a-Ga-Zn-O (cation ratio Ga:Zn = 5:1), Ga atom (bonded to 5 O at 1.88 to 2.04 Å), sample 3, generated by quenching, no defect introduced / HSE06 on r2SCAN geometries (remark: such values missed their lab check; a learned potential made the glass) / ⁷¹Ga quadrupolar coupling constant C_Q: -13.1 MHz
amorphous In-Ga-Zn-O (In:Ga:Zn = 2:3:1), Ga atom (bonded to 5 O; 3.34 Å from the defect) at interstitial H (charge -1; as a hydroxyl; nearest metals Zn at 2.2 Å, In at 2.4 Å, In at 2.6 Å, In at 2.8 Å and Ga at 3.3 Å) / DFT-r2SCAN (remark: such values missed their lab check; a learned potential made the glass; metals trap two of the electrons, and in HSE06 such forms are almost never as stable as charge +1) / ⁷¹Ga quadrupolar coupling constant C_Q: -16.9 MHz / asymmetry parameter of the nuclear quadrupole interaction: 0.88
Ga₂O₃ in the amorphous phase, Ga atom (neighbours O at 1.85, 1.88, 1.96, 2.01 and 2.17 Å; nearest metal Ga at 3.03 Å; 1.77 Å from the defect) at an O vacancy (charge +2; the missing O was bonded to 3 Ga; nearest metals Ga at 1.8 Å, Ga at 2.5 Å, Ga at 2.5 Å, Ga at 2.5 Å and Ga at 3.1 Å) / DFT-r2SCAN (remark: such values missed their lab check; a learned potential made the glass; includes a lasting rearrangement of the glass) / ⁷¹Ga quadrupolar coupling constant C_Q: -17.4 MHz / asymmetry parameter of the nuclear quadrupole interaction: 0.77
a-Ga-Zn-O (cation ratio Ga:Zn = 2:1), Ga atom (bonded to 5 O at 1.89 to 2.07 Å), sample 5, generated by quenching, no defect introduced / HSE06 on r2SCAN geometries (remark: such values missed their lab check; a learned potential made the glass) / ⁷¹Ga quadrupolar coupling constant C_Q: 9.3 MHz
a-In-Ga-O (cation ratio In:Ga = 1:5), Ga atom (bonded to 4 O at 1.80 to 1.93 Å), sample 8, generated by quenching, no defect introduced / HSE06 on r2SCAN geometries (remark: such values missed their lab check; a learned potential made the glass) / ⁷¹Ga quadrupolar coupling constant C_Q: -28.1 MHz